DFT results

At the G0W0@r2SCAN level, the vanadium cobalt arsenide VCoAs in F4̄3m shows an inelastic lifetime τ of 2 eV electrons in the G0W0 approximation of 1.7 fs, an electron inelastic mean free path λ at 2 eV in the G0W0 approximation of 0.6 nm, an electron inelastic mean free path λ at 5 eV in the G0W0 approximation of 1.3 nm, a hot-hole lifetime at 2 eV (G0W0) of 6.3 fs and an inelastic scattering length of holes at 2 eV in the G0W0 approximation of 1.4 nm.
According to DFT (r2SCAN), TaCrNiB2 in Imm2 has a rigidity modulus of 191 GPa and a Young's modulus (Y) of 465 GPa.